Relaxed structures from a DFT study of a free-standing (110) film of 6 cation layers cut from rutile (P42/mnm) TiO2; 2×1 cell, bare, doped with 1 Al for Ti and 1 interstitial H per 38 Å² cell

They can include metastable forms, forms that only their symmetry keeps from distorting, and reference structures, such as a clean host or a free molecule. Many lattices were held, and may come from another functional. Learned potentials proposed many of the starting structures, and made any amorphous part.

A film (1 Al, 1 H, 48 O and 23 Ti atoms), relaxed in r2SCAN+rVV10:
73
Lattice="5.9013 0 0 0 6.4826 0 0 0 33.9" pbc="T T F"
O 0.004 3.231 7.013
O 2.955 3.231 7.013
Ti 1.479 3.231 8.071
Ti 4.429 3.231 8.071
O 1.48 1.212 8.192
O 4.431 1.212 8.192
O 1.48 5.251 8.191
O 4.431 5.251 8.191
Ti 0.004 6.473 8.534
Ti 2.955 6.473 8.535
O 0.005 3.232 9.561
O 2.955 3.232 9.561
O 0.005 6.472 10.323
O 2.956 6.472 10.323
Ti 0.005 3.232 11.377
Ti 2.955 3.232 11.377
O 1.481 1.947 11.565
O 4.431 1.947 11.565
O 1.48 4.514 11.565
O 4.431 4.514 11.566
Ti 1.48 6.473 11.733
Ti 4.432 6.473 11.733
O 0.005 6.472 12.879
O 2.956 6.472 12.879
O 0.006 3.229 13.562
O 2.956 3.229 13.562
Ti 1.482 3.227 14.73
Ti 4.432 3.227 14.73
O 1.48 1.251 14.864
O 4.431 1.251 14.863
O 1.481 5.205 14.864
O 4.431 5.205 14.863
Ti 0.005 6.468 15.027
Ti 2.956 6.469 15.019
O 0.004 3.228 16.108
O 2.956 3.228 16.109
O 0.004 6.471 16.877
O 2.957 6.471 16.876
Ti 0.005 3.229 17.961
Ti 2.955 3.229 17.963
O 1.48 1.964 18.118
O 4.431 1.964 18.122
O 1.479 4.495 18.117
O 4.431 4.495 18.12
Ti 1.487 6.47 18.253
Ti 4.426 6.47 18.255
O 0.007 6.471 19.43
O 2.954 6.472 19.42
O 0.007 3.234 20.098
O 2.948 3.233 20.099
Ti 4.428 3.236 21.242
Ti 1.477 3.236 21.257
O 1.476 1.27 21.434
O 4.432 1.273 21.411
O 1.477 5.197 21.435
O 4.432 5.194 21.411
Ti 0.001 6.478 21.567
Ti 2.956 6.476 21.648
O 2.95 3.234 22.642
O 5.9 3.235 22.643
O 3.011 6.477 23.446
O 5.859 6.476 23.428
Ti 2.962 3.233 24.436
Ti 5.875 3.237 24.439
O 4.414 1.991 24.748
O 4.413 4.48 24.748
Al 4.415 6.476 24.704
O 1.461 2.01 24.796
O 1.461 4.46 24.797
Ti 1.315 6.476 24.9
O 3.009 6.478 25.942
O 5.838 6.476 25.924
H 3.159 6.472 26.887

A film (1 Al, 1 H, 48 O and 23 Ti atoms), relaxed in r2SCAN+rVV10:
73
Lattice="5.9013 0 0 0 6.4826 0 0 0 33.5" pbc="T T F"
O 0.001 3.244 6.985
O 2.951 3.245 6.985
Ti 1.476 3.244 8.043
Ti 4.426 3.244 8.043
O 1.476 1.224 8.151
O 4.427 1.224 8.151
O 1.476 5.265 8.152
O 4.427 5.265 8.152
Ti 0.001 0.003 8.49
Ti 2.952 0.003 8.491
O 0.001 3.245 9.532
O 2.952 3.245 9.533
O 0.001 0.006 10.281
O 2.952 0.006 10.281
Ti 0.001 3.244 11.351
Ti 2.951 3.244 11.354
O 1.476 1.963 11.531
O 4.428 1.962 11.53
O 1.476 4.533 11.528
O 4.427 4.533 11.528
Ti 1.475 0.002 11.684
Ti 4.428 0.002 11.684
O 0.001 0.007 12.833
O 2.952 0.007 12.835
O 0 3.253 13.527
O 2.952 3.253 13.529
Ti 1.472 3.255 14.708
Ti 4.43 3.255 14.708
O 1.477 1.274 14.815
O 4.426 1.274 14.815
O 1.477 5.234 14.816
O 4.426 5.234 14.817
Ti 2.951 0.012 14.944
Ti 0.001 0.014 14.964
O 0.001 3.255 16.076
O 2.951 3.255 16.072
O 0 0.013 16.822
O 2.951 0.012 16.82
Ti 2.947 3.257 17.936
Ti 5.897 3.257 17.969
O 1.476 1.984 18.065
O 4.425 1.984 18.065
O 1.476 4.526 18.07
O 4.424 4.526 18.07
Ti 1.485 0.018 18.168
Ti 4.412 0.018 18.169
O 2.95 0.019 19.358
O 5.9 0.016 19.366
O 2.949 3.245 20.032
O 5.9 3.243 20.05
Ti 1.499 3.251 21.234
Ti 4.396 3.251 21.236
O 1.471 5.222 21.329
O 4.429 5.222 21.329
Ti 5.899 0.011 21.393
O 1.465 1.275 21.352
O 4.434 1.275 21.352
Ti 2.949 0 21.517
O 2.95 3.248 22.554
O 5.9 3.275 22.601
O 5.9 6.458 23.344
O 2.949 6.47 23.352
Al 2.949 3.222 24.354
Ti 5.9 3.367 24.395
Ti 1.409 0.097 24.705
Ti 4.49 0.097 24.704
O 1.527 1.991 24.688
O 4.372 1.99 24.687
O 1.521 4.427 24.727
O 4.376 4.427 24.728
O 5.9 6.475 25.844
O 2.949 6.451 25.982
H 2.95 5.649 26.515

A film (1 Al, 1 H, 48 O and 23 Ti atoms), relaxed in r2SCAN+rVV10:
73
Lattice="5.9013 0 0 0 6.4826 0 0 0 32.9" pbc="T T F"
O 0.011 3.197 7.011
O 2.961 3.197 7.011
Ti 1.485 3.197 8.07
Ti 4.436 3.197 8.07
O 1.486 1.176 8.174
O 4.437 1.176 8.174
O 1.486 5.217 8.176
O 4.437 5.217 8.176
Ti 0.011 6.439 8.514
Ti 2.962 6.439 8.514
O 0.011 3.195 9.56
O 2.962 3.195 9.56
O 0.011 6.441 10.304
O 2.962 6.441 10.304
Ti 0.011 3.203 11.381
Ti 2.962 3.203 11.381
O 1.487 1.913 11.56
O 4.437 1.913 11.561
O 1.486 4.483 11.551
O 4.437 4.483 11.552
Ti 1.487 6.446 11.706
Ti 4.437 6.446 11.707
O 0.012 6.432 12.857
O 2.961 6.433 12.857
O 0.011 3.21 13.559
O 2.961 3.21 13.559
Ti 1.488 3.205 14.744
Ti 4.439 3.205 14.739
O 1.486 1.223 14.824
O 4.436 1.223 14.819
O 1.486 5.183 14.857
O 4.437 5.183 14.852
Ti 2.966 6.449 14.971
Ti 0.011 6.451 14.971
O 0.01 3.184 16.11
O 2.96 3.183 16.11
O 0.001 0.002 16.838
O 2.97 0.002 16.838
Ti 0.008 3.203 17.997
Ti 2.963 3.203 17.997
O 1.486 4.49 18.04
O 4.437 1.957 18.149
O 4.436 4.495 18.078
Ti 1.485 6.396 18.117
O 1.486 1.947 18.169
Ti 4.436 6.44 18.248
O 0.03 6.451 19.377
O 2.941 6.451 19.377
O 0.047 3.322 20.063
O 2.923 3.321 20.063
H 1.484 1.423 20.184
Ti 4.436 3.173 21.092
O 1.485 1.405 21.162
O 4.436 1.29 21.301
Al 1.485 3.402 21.293
O 4.435 5.231 21.413
O 1.485 5.267 21.394
Ti 2.994 6.436 21.54
Ti 5.876 6.435 21.54
O 0.065 3.274 22.554
O 2.904 3.274 22.554
O 0.036 0.138 23.327
O 2.934 0.139 23.327
Ti 0.014 3.333 24.326
Ti 2.956 3.333 24.326
O 4.435 4.577 24.625
O 1.485 2.119 24.739
O 4.435 2.116 24.698
O 1.485 4.573 24.661
Ti 1.484 0.105 24.84
Ti 4.435 0.104 24.832
O 0.002 0.081 25.889
O 2.967 0.081 25.889

A film (1 Al, 1 H, 48 O and 23 Ti atoms), relaxed in r2SCAN+rVV10:
73
Lattice="5.9013 0 0 0 6.4826 0 0 0 33" pbc="T T F"
O 0.023 3.224 7.007
O 2.973 3.224 7.007
Ti 1.498 3.224 8.067
Ti 4.449 3.224 8.067
O 1.497 1.203 8.169
O 4.449 1.203 8.168
O 1.497 5.245 8.168
O 4.449 5.245 8.168
Ti 0.022 6.465 8.504
Ti 2.973 6.465 8.507
O 0.023 3.224 9.556
O 2.974 3.224 9.555
O 0.022 6.466 10.297
O 2.973 6.466 10.297
Ti 0.022 3.22 11.379
Ti 2.973 3.22 11.379
O 1.498 1.938 11.55
O 1.498 4.51 11.547
O 4.448 4.51 11.547
O 4.449 1.938 11.55
Ti 1.493 6.459 11.695
Ti 4.452 6.459 11.695
O 0.023 6.463 12.846
O 2.973 6.463 12.849
O 0.025 3.231 13.547
O 2.974 3.23 13.547
Ti 1.501 3.225 14.737
Ti 4.452 3.225 14.736
O 1.502 1.246 14.82
O 4.447 1.247 14.817
O 1.503 5.21 14.834
O 4.447 5.21 14.832
Ti 2.974 6.471 14.921
Ti 0.023 6.467 14.975
O 0.022 3.225 16.095
O 2.977 3.225 16.097
O 0.023 0.009 16.825
O 2.978 0.009 16.824
Ti 0.03 3.249 17.993
Ti 2.97 3.257 17.994
O 1.499 1.971 18.09
O 4.453 1.974 18.111
O 1.498 4.52 18.057
O 4.452 4.516 18.078
Ti 1.537 0.013 18.151
Ti 4.42 0.014 18.157
O 0.027 6.464 19.359
O 2.976 6.47 19.353
O 0.06 3.287 20.067
O 2.937 3.285 20.058
Ti 4.443 3.246 21.094
O 1.501 1.299 21.325
O 4.442 1.308 21.325
Al 1.501 3.24 21.27
Ti 0.069 6.369 21.266
O 1.494 5.207 21.413
O 4.463 5.233 21.421
Ti 2.969 0.123 21.588
O 0.083 3.205 22.608
O 2.921 3.252 22.581
H 0.035 1.259 23.137
O 0.029 0.302 23.333
O 2.972 0.165 23.428
Ti 2.975 3.35 24.332
Ti 0.033 3.439 24.37
O 4.456 4.642 24.63
O 1.503 4.642 24.656
O 1.497 2.175 24.792
O 4.464 2.173 24.76
Ti 1.537 0.156 24.909
Ti 4.422 0.152 24.898
O 0.025 0.097 25.914
O 2.983 0.139 25.993

A film (1 Al, 1 H, 48 O and 23 Ti atoms), relaxed in r2SCAN+rVV10:
73
Lattice="5.9013 0 0 0 6.4826 0 0 0 32.9" pbc="T T F"
O 2.94 3.211 7.017
O 5.89 3.211 7.017
Ti 1.464 3.211 8.076
Ti 4.415 3.211 8.076
O 1.464 1.19 8.189
O 4.415 1.19 8.19
O 1.464 5.231 8.191
O 4.415 5.231 8.192
Ti 2.94 6.453 8.531
Ti 5.89 6.452 8.531
O 2.94 3.209 9.565
O 5.891 3.209 9.565
O 2.94 6.454 10.321
O 5.892 6.454 10.321
Ti 2.939 3.212 11.385
Ti 5.89 3.212 11.385
O 1.465 1.925 11.567
O 4.416 1.925 11.566
O 1.465 4.496 11.562
O 4.415 4.496 11.56
Ti 1.466 6.454 11.726
Ti 4.416 6.454 11.724
O 2.942 6.448 12.876
O 5.891 6.448 12.876
O 2.943 3.216 13.56
O 5.889 3.216 13.561
Ti 1.462 3.214 14.741
Ti 4.413 3.214 14.742
O 1.466 1.231 14.843
O 4.416 1.231 14.851
O 1.466 5.193 14.86
O 4.417 5.193 14.867
Ti 2.937 6.457 14.995
Ti 5.889 6.456 14.996
O 2.937 3.202 16.106
O 5.897 3.202 16.106
O 2.93 6.474 16.866
O 5.9 6.475 16.866
Ti 2.948 3.22 17.987
Ti 5.887 3.219 17.987
O 1.465 1.948 18.143
O 4.415 1.95 18.119
O 1.464 4.493 18.093
O 4.415 4.496 18.055
Ti 1.466 6.457 18.211
Ti 4.416 6.453 18.213
O 2.954 6.43 19.415
O 5.876 6.43 19.415
O 2.978 3.315 20.056
O 5.851 3.314 20.055
Ti 1.464 3.429 21.081
Al 4.414 3.189 21.224
O 4.414 1.315 21.28
O 1.463 1.361 21.314
O 1.463 5.293 21.398
Ti 0.027 0.174 21.505
Ti 2.899 0.174 21.505
O 4.413 5.158 21.57
O 2.985 3.223 22.544
O 5.841 3.223 22.544
H 4.413 5.061 22.546
O 2.952 0.132 23.327
O 5.874 0.132 23.327
Ti 2.933 3.295 24.309
Ti 5.892 3.295 24.31
O 4.413 4.576 24.534
O 1.462 4.542 24.612
O 1.462 2.085 24.702
Ti 1.461 0.063 24.813
Ti 4.412 0.106 24.843
O 4.413 2.116 24.77
O 2.931 0.037 25.883
O 5.894 0.038 25.883

A film (1 Al, 1 H, 48 O and 23 Ti atoms), relaxed in r2SCAN+rVV10:
73
Lattice="5.9013 0 0 0 6.4826 0 0 0 32.9" pbc="T T F"
O 0.01 3.158 7.018
O 2.962 3.158 7.015
Ti 1.487 3.152 8.076
Ti 4.434 3.152 8.076
O 1.487 1.131 8.175
O 4.437 1.131 8.177
O 1.487 5.173 8.195
O 4.437 5.172 8.196
Ti 0.012 6.396 8.524
Ti 2.962 6.396 8.525
O 0.012 3.144 9.561
O 2.962 3.144 9.567
O 0.015 6.414 10.316
O 2.961 6.414 10.317
Ti 0.012 3.167 11.376
Ti 2.959 3.168 11.397
O 1.484 4.451 11.541
O 4.44 4.45 11.54
O 1.486 1.876 11.578
O 4.44 1.877 11.577
Ti 1.489 6.408 11.721
Ti 4.44 6.409 11.711
O 0.009 6.386 12.873
O 2.969 6.383 12.871
O 0.009 3.213 13.543
O 2.958 3.215 13.546
Ti 4.403 3.168 14.669
O 1.494 1.214 14.811
O 4.435 1.209 14.797
Ti 1.4 3.207 14.809
O 1.491 5.183 14.884
O 4.44 5.164 14.947
Ti 2.965 6.438 14.98
Ti 0.026 6.465 14.983
O 0.032 3.171 16.098
O 2.971 3.166 16.094
O 0.018 0.046 16.847
O 2.983 0.042 16.854
H 4.5 4.693 16.898
Ti 2.851 3.098 17.927
O 4.508 4.543 17.867
Al 0.029 3.225 17.981
O 1.466 4.483 18.036
O 1.443 1.972 18.117
O 4.479 2.04 18.14
Ti 1.509 6.358 18.163
Ti 4.472 0.181 18.26
O 0.029 6.466 19.385
O 2.98 6.471 19.376
O 0.007 3.349 19.97
O 2.987 3.349 20.006
Ti 1.491 3.323 21.142
Ti 4.455 3.326 21.162
O 1.5 1.362 21.307
O 4.451 1.358 21.311
O 1.501 5.264 21.365
O 4.451 5.268 21.376
Ti 0.026 0.079 21.522
Ti 2.975 0.077 21.521
O 0.031 3.299 22.551
O 2.967 3.298 22.558
O 0.028 0.103 23.34
O 2.974 0.103 23.339
Ti 0.026 3.326 24.347
Ti 2.974 3.325 24.346
O 1.498 2.111 24.712
O 4.453 2.111 24.706
O 1.499 4.551 24.68
O 4.453 4.551 24.676
Ti 1.5 0.088 24.825
Ti 4.451 0.088 24.824
O 0.024 0.08 25.885
O 2.977 0.08 25.884

A film (1 Al, 1 H, 48 O and 23 Ti atoms), relaxed in r2SCAN+rVV10:
73
Lattice="5.9013 0 0 0 6.4826 0 0 0 33" pbc="T T F"
O 2.94 3.171 7.014
O 5.889 3.172 7.021
Ti 1.469 3.159 8.076
Ti 4.409 3.16 8.076
O 1.465 1.137 8.166
O 4.413 1.138 8.171
O 1.464 5.177 8.211
O 4.414 5.177 8.214
Ti 2.938 6.406 8.532
Ti 5.89 6.406 8.53
O 5.892 3.133 9.545
O 2.937 3.142 9.59
O 2.933 6.438 10.322
O 5.895 6.448 10.318
Ti 5.89 3.117 11.338
Ti 2.944 3.203 11.436
O 1.453 4.461 11.549
O 4.424 4.467 11.523
O 1.452 1.898 11.621
O 4.426 1.894 11.599
Ti 1.469 6.409 11.736
Ti 4.41 6.411 11.721
O 2.944 6.414 12.868
O 5.886 6.356 12.879
H 5.826 4.383 13.429
O 2.983 3.26 13.592
O 5.839 3.414 13.557
O 1.453 1.299 14.817
O 4.436 1.307 14.833
Ti 1.635 3.23 14.807
Al 4.427 3.232 14.862
O 1.473 5.231 14.891
O 4.424 5.221 14.906
Ti 2.964 6.424 15.027
Ti 5.864 0.094 15.052
O 2.998 3.245 16.118
O 5.855 3.236 16.095
O 2.945 0.05 16.881
O 5.894 0.057 16.896
Ti 5.894 3.277 17.905
Ti 2.95 3.276 18.024
O 1.475 2.017 18.129
O 1.474 4.542 18.101
O 4.418 4.545 18.122
O 4.417 2.015 18.15
Ti 1.473 0.038 18.255
Ti 4.421 0.039 18.276
O 2.941 0.034 19.433
O 5.9 0.032 19.434
O 2.944 3.291 20.113
O 5.898 3.29 20.123
Ti 1.462 3.284 21.266
Ti 4.429 3.284 21.263
O 1.471 1.328 21.43
O 4.42 1.328 21.427
O 1.471 5.244 21.437
O 4.421 5.244 21.434
Ti 2.945 0.043 21.622
Ti 5.897 0.043 21.619
O 2.947 3.285 22.675
O 5.895 3.285 22.675
O 2.947 0.047 23.437
O 5.896 0.046 23.436
Ti 2.946 3.286 24.46
Ti 5.897 3.286 24.466
O 1.47 2.064 24.806
O 4.423 2.065 24.808
O 1.47 4.508 24.805
O 4.422 4.508 24.806
Ti 1.472 0.045 24.927
Ti 4.422 0.045 24.927
O 2.947 0.045 25.985
O 5.898 0.045 25.986
